Compound & Case & Theory & Remark & Reverse barrier [eV] \\
\hline
otherwise clean 2×1-reconstructed Si(001) under an in-plane strain of −1.5% & reaction SiH2* → SiH* + H* (decomposition of an adsorbed fragment; the group's H moves to a surface Si atom that is bonded to its site) bridging neighbouring atoms of two dimers in one row (Si and Si), cell cross-section 2.29 nm² parallel to the surface & HSE06-D3(BJ)//r2SCAN+rVV10 & r2SCAN+rVV10 missed its lab check on barriers; a spin crossing wasn't calculated; a state with two lone dangling bonds may have a lower, spin-polarized form; its electronic state is in doubt & 0.95 \\